Simulation summary

* ferroelectric Pca2_1 Hf0.5Zr0.5O2(001) film sandwiched between Nb-terminated NbN(111) electrodes under short-circuit conditions, NaCl-type NbN strained onto a cation-ordered film of 8 cation planes, sharp-interface monodomain model, polarization relative to the cubic CaF₂-type structure: r2SCAN+rVV10 (remark: not checked against measurements; an electrode reconstructed) out-of-plane zero-field polarization of the structure in the film's middle (counted from cubic fluorite) 48.2 μC/cm², electric displacement field in the film's middle 46.5 μC/cm², out-of-plane strain in the film's middle (relative to the bulk at the same in-plane lattice) 0.1 %
* w-AlN(0001) capacitor (Mo(110) electrodes, shorted, V = 0), MFM stack with abrupt interfaces, single-domain FE of 6 cation layers, BCC molybdenum strained to the FE lattice: r2SCAN+rVV10 (remark: not checked against measurements; the film is so thin that its interfaces distort its middle) out-of-plane zero-field polarization of the structure in the film's middle (counted from the layered hexagonal structure) 137.3 μC/cm², electric displacement field in the film's middle 139.5 μC/cm², out-of-plane strain in the film's middle (relative to the bulk at the same in-plane lattice) 0.2 %
* ferroelectric Pca2_1 HfO2(111) film sandwiched between N-terminated MoN(0001) electrodes under short-circuit conditions, 6-cation-layer monodomain film, abrupt interfaces, NiAs-type MoN electrodes strained to match, cubic fluorite as the polarization reference: r2SCAN+rVV10 (remark: not checked against measurements; the electrode is strained by up to 5.9%; an electrode reconstructed) out-of-plane zero-field polarization of the structure in the film's middle (counted from cubic fluorite) 27.9 μC/cm², electric displacement field in the film's middle 27.1 μC/cm², out-of-plane strain in the film's middle (relative to the bulk at the same in-plane lattice) 0.1 %
* RuO2/AlN/RuO2 stack in short circuit ((0001)-oriented wurtzite film, O-terminated (100) electrodes), film thickness 8 cation planes, misfit strain taken up by rutile RuO2, no domain walls: r2SCAN+rVV10 (remark: not checked against measurements; an electrode reconstructed; an interface reacted) out-of-plane zero-field polarization of the structure in the film's middle (counted from the layered hexagonal structure) 130.8 μC/cm², electric displacement field in the film's middle 127.3 μC/cm², out-of-plane strain in the film's middle (relative to the bulk at the same in-plane lattice) -0.5 %
* ferroelectric orthorhombic (Pca2_1) ZrO2(001) sandwiched between short-circuited Co-terminated CoSi2(001) electrodes, 8 cation planes in the film, lattice mismatch taken up by straining the CaF2-type CoSi2, sharp-interface monodomain model, polarization relative to the cubic fluorite parent: r2SCAN+rVV10 (remark: not checked against measurements) out-of-plane zero-field polarization of the structure in the film's middle (counted from cubic fluorite) 69.8 μC/cm², electric displacement field in the film's middle 72.9 μC/cm², out-of-plane strain in the film's middle (relative to the bulk at the same in-plane lattice) -0.6 %, mean out-of-plane polar cation-anion offset in the bulk 0.29 Å
* a shorted capacitor of tetragonal (P4mm) BaTiO3 (001) between RuO2-ended SrRuO3(001) electrodes, 17 cation planes thick, ending in BaO, at -2% biaxial strain, cubic perovskite SrRuO3 strained to fit the film, abrupt single-domain model: r2SCAN+rVV10 (remark: not checked against measurements; carriers spilled into the film in r2SCAN+rVV10, so barriers and fields reflect a pinned band edge, not the interface) out-of-plane zero-field polarization of the structure in the film's middle 35.1 μC/cm²
* TiB2(0001)/w-GaN(0001)/TiB2(0001) junction in short circuit with Ti termination of both electrodes, single-domain film of 8 cation layers, abrupt interfaces, AlB2-type TiB2 coherently strained to the film: r2SCAN+rVV10 (remark: not checked against measurements; the electrode is strained by up to 5.2%; carriers spilled into the film in r2SCAN+rVV10, so barriers and fields reflect a pinned band edge, not the interface) out-of-plane zero-field polarization of the structure in the film's middle (counted from the layered hexagonal structure) 136.3 μC/cm², electric displacement field in the film's middle 139.5 μC/cm²
* WN(0001)/w-Ga0.67Sc0.33N(0001)/WN(0001) junction in short circuit with N termination of both electrodes, film thickness: 8 cation planes, alloy order: zigzag minority-cation chains, electrodes: NiAs-type WN strained to the film, interfaces: abrupt, single domain: r2SCAN+rVV10 (remark: not checked against measurements; an electrode reconstructed) out-of-plane zero-field polarization of the structure in the film's middle (counted from the layered hexagonal structure) 112.4 μC/cm², electric displacement field in the film's middle 110.9 μC/cm², out-of-plane strain in the film's middle (relative to the bulk at the same in-plane lattice) -0.1 %
* MoN(0001)/w-AlN(0001)/MoN(0001) junction in short circuit with Mo termination of both electrodes, single-domain film of 8 cation layers, abrupt interfaces, NiAs-type MoN coherently strained to the film: r2SCAN+rVV10 (remark: not checked against measurements) out-of-plane zero-field polarization of the structure in the film's middle (counted from the layered hexagonal structure) 136.8 μC/cm², electric displacement field in the film's middle 138.4 μC/cm², out-of-plane strain in the film's middle (relative to the bulk at the same in-plane lattice) 0.2 %, mean out-of-plane polar cation-anion offset in the bulk 0.59 Å
* a shorted capacitor of polar (Pca21) Hf0.5Zr0.5O2 (111) between Mo(111) electrodes, 6 cation planes thick, ordered alloy, bcc Mo strained to fit the film, abrupt single-domain model, polarization counted from cubic fluorite: r2SCAN+rVV10 (remark: not checked against measurements; the electrode is strained by up to 7.2%) out-of-plane zero-field polarization of the structure in the film's middle (counted from cubic fluorite) 36.4 μC/cm², electric displacement field in the film's middle 37.4 μC/cm², out-of-plane strain in the film's middle (relative to the bulk at the same in-plane lattice) -0.1 %
* a shorted capacitor of polar (Pca21) Hf0.5Zr0.5O2 (001) between Ti-ended TiN(111) electrodes, 8 cation planes thick, ordered alloy, at -1% biaxial strain, rock-salt TiN strained to fit the film, abrupt single-domain model, polarization counted from cubic fluorite: r2SCAN+rVV10 (remark: not checked against measurements) out-of-plane zero-field polarization of the structure in the film's middle (counted from cubic fluorite) 57.1 μC/cm², electric displacement field in the film's middle 56.8 μC/cm², out-of-plane strain in the film's middle (relative to the bulk at the same in-plane lattice) -0.1 %, mean out-of-plane polar cation-anion offset in the bulk 0.30 Å
* ferroelectric Pca2_1 HfO2(001) film sandwiched between W(110) electrodes under short-circuit conditions, ferroelectric thickness 4 cation layers, mismatch strain applied to the bcc W metal, abrupt junctions, one domain, P referred to centrosymmetric cubic fluorite: r2SCAN+rVV10 (remark: not checked against measurements; rough, as the film has no bulk-like middle) out-of-plane zero-field polarization of the structure in the film's middle (counted from cubic fluorite) 61.3 μC/cm², out-of-plane strain in the film's middle (relative to the bulk at the same in-plane lattice) -1.1 %